Crystal, Symmetry, Theory, Formation energy from the elements [eV atom⁻¹], experiment
ZnCo2Ti3N3, #123, DFT (r2SCAN), -1.2, -
PdRhTe, #62, DFT (r2SCAN), -0.3, -
Ca2CrOsO6, #14, r2SCAN+U, -2.5, -
InMo4O6, #127, DFT (r2SCAN), -1.7, -
Ag3CuF6, #163, r2SCAN+rVV10, -1.4, -
KLa2TaO6, #14, DFT (r2SCAN), -3.3, -
Mg2SiO4, #70, r2SCAN+U, -3.1, "Mg2SiO4 (olivine, Pnma): formation enthalpy = -2175.7 kJ/mol (298.15 K)"
LiGd2FeO6, #14, DFT-PBE, -2.5, -